Calculated properties

RPBE run on rock-salt TiN (space group Fm-3m), F migration by the interstitial mechanism, path: the lowest for long-range travel (remark: not checked against measurements) finished: migration barrier = 0.94 eV, migration volume (positive if pressure raises the barrier) = 2.3 Å³, slope of the migration barrier with tensile biaxial strain in the (001) plane (minimum over orientations) = -344 meV/%, slope of the migration barrier with tensile biaxial strain in the (001) plane (maximum over orientations) = 86 meV/%, slope of the migration barrier with tensile strain under uniaxial stress along [100] (minimum over orientations) = -140 meV/%, slope of the migration barrier with tensile strain under uniaxial stress along [100] (maximum over orientations) = 211 meV/%